Simulation summary

K3La2HoTe6 (C2/m); r2SCAN+rVV10; average partial charge on potassium by Bader partitioning: 0.79 e; average partial charge on lanthanum by Bader partitioning: 1.76 e; average partial charge on holmium by Bader partitioning: 1.81 e; average partial charge on tellurium by Bader partitioning: -1.29 e
Pd₃La₂Ge₂ (C2/m); DFT (r2SCAN); average partial charge on lanthanum by Bader partitioning: 1.46 e; average partial charge on palladium by Bader partitioning: -0.67 e; average partial charge on germanium by Bader partitioning: -0.45 e